DFT results

MgGe(SO4)3 in R3c by r²SCAN → quadrupole coupling size (Ge) 4.35 MHz, highest NQR line (Ge) 0.724 MHz, field gradient Vzz (S) -4.42 ×10²¹ V/m², field gradient's asymmetry (S) 0.35, quadrupole coupling size (S) 7.42 MHz, highest NQR line (S) 3.79 MHz
As4 Mg1 Rh3 Sr2 in P-4m2, No. 115 by r²SCAN → quadrupole coupling size (Mg) 1.23 MHz, highest NQR line (Mg) 0.370 MHz
Ba1 Ir1 Sn1 Zn2 in P4/mmm, No. 123 by r²SCAN → quadrupole coupling size (Zn) 44.2 MHz, highest NQR line (Zn) 13.2 MHz, field gradient Vzz (Sn) -34.8 ×10²¹ V/m², field gradient's asymmetry (Sn) 0.00
Ba2CoTaO6 in I4/mmm by r²SCAN+U → quadrupole coupling size (Co) 120 MHz, highest NQR line (Co) 25.8 MHz, field gradient Vzz (Ta) 17.8 ×10²¹ V/m², field gradient's asymmetry (Ta) 0.01, quadrupole coupling size (Ta) 1365 MHz, highest NQR line (Ta) 293 MHz
Ge1 Li1 S3 Sc1 in P21/m, No. 11 by r²SCAN+rVV10 → quadrupole coupling size (Sc) 2.02 MHz, highest NQR line (Sc) 0.432 MHz, field gradient Vzz (Ge) -7.13 ×10²¹ V/m², field gradient's asymmetry (Ge) 0.18, quadrupole coupling size (Ge) 33.8 MHz, highest NQR line (Ge) 5.62 MHz
Ag3 Ba1 La1 in Cmcm, No. 63 by r²SCAN → quadrupole coupling size (La) 5.22 MHz, highest NQR line (La) 1.12 MHz
Ba1 Pa1 S6 Ta1 in P-31c, No. 163 by r²SCAN+rVV10 → quadrupole coupling size (S) 4.76 MHz, highest NQR line (S) 2.68 MHz
ordered Cs1.5Na0.5ZnCl4 in P-3m1, No. 164 by r²SCAN+rVV10 → quadrupole coupling size (Zn) 10.5 MHz, highest NQR line (Zn) 3.14 MHz
CaNi4Si2 in I4/mcm by r²SCAN → quadrupole coupling size (Ni) 16.0 MHz, highest NQR line (Ni) 8.02 MHz, field gradient Vzz (Si) -2.47 ×10²¹ V/m², field gradient's asymmetry (Si) 0.99
Co1 H6 K1 Zn1 in P312, No. 149 by r²SCAN → quadrupole coupling size (Co) 25.1 MHz, highest NQR line (Co) 5.39 MHz, field gradient Vzz (Zn) 9.79 ×10²¹ V/m², field gradient's asymmetry (Zn) 0.00, quadrupole coupling size (Zn) 28.9 MHz, highest NQR line (Zn) 8.66 MHz
Ca2Mn2N3 in C2/m by r²SCAN → quadrupole coupling size (Mn) 39.6 MHz, highest NQR line (Mn) 11.9 MHz
Cu2 S3 Se1 Si1 Zn1 in Cm, No. 8 by r²SCAN → quadrupole coupling size (Zn) 9.18 MHz, highest NQR line (Zn) 2.75 MHz, field gradient Vzz (Si) 0.177 ×10²¹ V/m², field gradient's asymmetry (Si) 0.42, field gradient Vzz (Se) 23.8 ×10²¹ V/m², field gradient's asymmetry (Se) 0.52
Ba1 F6 Ge1 in R-3m, No. 166 by r²SCAN → quadrupole coupling size (Ge) 4.77 MHz, highest NQR line (Ge) 0.795 MHz, field gradient Vzz (F) 11.8 ×10²¹ V/m², field gradient's asymmetry (F) 0.29
Al4 Ca2 Co1 Ge2 in I4/mmm, No. 139 by r²SCAN → quadrupole coupling size (Co) 9.63 MHz, highest NQR line (Co) 2.06 MHz, field gradient Vzz (Al) 2.95 ×10²¹ V/m², field gradient's asymmetry (Al) 0.83, quadrupole coupling size (Al) 10.4 MHz, highest NQR line (Al) 2.84 MHz
Ac1 Ba1 Mn1 S4 in Cmcm, No. 63 by r²SCAN → quadrupole coupling size (Mn) 15.5 MHz, highest NQR line (Mn) 4.66 MHz, field gradient Vzz (Ac) -14.5 ×10²¹ V/m², field gradient's asymmetry (Ac) 0.13
Mn1 Ni6 Pt12 in R-3, No. 148 by r²SCAN → quadrupole coupling size (Ni) 10.4 MHz, highest NQR line (Ni) 5.40 MHz